DFT results

With transition-state theory on optB88-vdW//r2SCAN+rVV10 (no better than guessing on published processes), we obtain for the initial uptake of tetrakis(dimethylamido)hafnium after the inhibitor 3-hexyne (100 Pa; a full layer wherever it stays) on clean Ru(0001) compared with amorphous HfO₂ with an OH density of 6.7 nm⁻² (10 Pa precursor partial pressure) (remark: r2SCAN+rVV10 missed its lab check on sticking probabilities; first steps on ideal surfaces, not a film's selectivity; one patch of a glass that a learned potential made; this approach missed its lab check on selectivity; uptake on Ru(0001) is rough) a log10 of the ratio of the uptake rate on Ru(0001) to that on HfO₂ at 150 °C of -20.9, a log10 of the ratio of the uptake rate on Ru(0001) to that on HfO₂ at 250 °C of -18.9 and a log10 of the ratio of the uptake rate on Ru(0001) to that on HfO₂ at 350 °C of -17.6.